First-principles data

formula	space group	case	theory	remark	result
ordered Hf0.5Zr0.5O2	Pc	H at an interstitial site adjacent to a substitutional W impurity at the Hf site, polar orthorhombic phase, Hf and Zr in alternate (001) planes, charge -1, spin 1, about C1 symmetry, nucleus: O with 2 Zr at 2.01 to 2.14 Å, 1 W at 2.05 Å and 1 H at 2.30 Å, 2.05 Å from the atom with the most spin	HSE06 hybrid DFT	-	¹⁷O A-tensor eigenvalue of smallest magnitude 1.78 MHz; oxygen-17 hyperfine interaction tensor eigenvalue with the middle absolute value -8.04 MHz; oxygen-17 hyperfine interaction tensor eigenvalue farthest from zero -9.25 MHz; core correction A1c to the ¹⁷O Fermi-contact hyperfine coupling 3.32 MHz
non-crystalline In–Ga–Zn oxide with [In]:[Ga]:[Zn] = 2:3:1	-	O atom (bonded to 1 In, 1 Ga and 1 Zn; 3.51 Å from the defect) at an O vacancy holding one H (charge +1; as H on metal; the missing O was bonded to 1 In and 2 Ga; nearest metals Ga at 1.6 Å, In at 2.5 Å, Ga at 2.8 Å, Ga at 2.8 Å and In at 3.2 Å)	r2SCAN meta-GGA	not checked against measurements; a learned potential made the glass; includes a lasting rearrangement of the glass; without the cell's charged background, about 0.2 eV higher per unit of positive charge; with the core hole its sign may differ	initial-state O 1s binding energy relative to the average for oxygen in the defect-free film 0.18 eV; initial-state O 1s core-level binding energy shift relative to the same atom in the defect-free structure 0.01 eV